Simulation summary

orthorhombic scandium monogermanide in No. 62 was studied in r2SCAN, where its N(E) within ~0.2 eV of EF equals 0.425 states/eV per atom.
Within WC, tetragonal intermetallic V4CoAg in No. 123 is found to have a N(E) within ~0.2 eV of EF of 1.129 states/eV per atom.